Computed values

crystal; case; method; remark; out-of-plane IR intensity per cell [km/mol]
α-cristobalite SiO2(101) with a single-silanol density of 4.9 nm⁻²; "band of the Si-O stretch of O bonded to Si and Sn (mixed with the Sn-O stretch of O bonded to Si and Sn; one mode per cell) at the reacting site after the step O-SiMe3* + Sn(NMe2)4 → O-Sn(NMe2)3* + SiMe3(NMe2) (earlier: SiMe3(NMe2) binds at O-H and loses NMe2 as HNMe2), computational cell 1.6 nm² in area"; rev-vdW-DF2; "not checked against measurements; the product may have lower forms"; 140